Computed values

The reaction Ge-Se + NH3 → Ge-NH2 + H-Se of one molecule with one Ge-Se bond in GeSe in non-crystalline form (pre-reaction complex at a representative 2.4 Å Ge–Se bond, attacked Ge coordinated by 4 Se, leaving Se by 2 Ge at 98° to that bond) was studied in r2SCAN+rVV10 (remark: a learned potential made the glass; other bonds change too), where its Ge(attacked)–Se(leaving) distance equals 2.41 angstrom, its distance of the molecule's nitrogen atom from the attacked germanium atom equals 3.53 angstrom, its internuclear distance r from the transferred H to the N of the attacking molecule equals 1.02 angstrom and its distance between the leaving-group selenium and the transferring hydrogen equals 3.20 angstrom.